Calculated properties

monoclinic hafnium oxide, technetium atom occupying a hafnium lattice site, μ_tot(q = +2) = 1 μB, μ_tot(q = +1) = 2 μB by r2SCAN meta-GGA (remark: such energies were too low in their lab check) -> Eem for electron capture at q = +2 (vertical, if radiative) 3.16 eV